Formula  Theory  Remark  Thermodynamic energy threshold E_thr at 0 K [eV]
gas-phase dissociative ionization e⁻ + AsH2(OSiMe3) → AsH(OSiMe3)⁺ + H + 2 e⁻  PBE0-D3(BJ)//ωB97X-D3(BJ)  not checked against measurements  10.49